DFT results

[r²SCAN+rVV10] adsorbed HBr on alpha-quartz SiO2(0001), 9.7 geminal SiOH/nm², molecular adsorbate, areal density 0.70 nm⁻²: length of the shortest Br-H···O H-bond, measured from the adsorbate H atom to the acceptor = 2.07 angstrom, largest Br-H bond length change upon adsorption = 0.012 angstrom
[r²SCAN+rVV10] PF3 adsorbate on a hydroxylated α-Al2O3(0001) surface with a bridging OH coverage of 15.3 per nm², molecular adsorbate, areal density 0.73 nm⁻²: shortest H···F hydrogen-bond distance (surface O-H donor) = 2.08 angstrom, largest P-F bond length change upon adsorption = 0.015 angstrom